First-principles data

TlPdF3 [Pm-3m] was studied in r2SCAN+rVV10, where its N(E) within ~0.2 eV of EF equals 0.284 states/eV per atom.